{"formula": "CrB-type YSi", "sg": "Cmcm", "xc": "MACE-MPA-0 (machine-learned potential)", "atomic volume [Å^3/atom]": 21.7}